With r2SCAN+DMFT on the frontier bands at 600 K, paramagnetic, we obtain for rutile vanadium(IV) oxide (bands: r2scan, kelvin: 600) a band gap in the paramagnetic state (frontier-band DMFT) of 0.0 eV. Measurements on VO2 (monoclinic M) find a band gap of 0.7 eV (approximate, insulating low-temperature phase).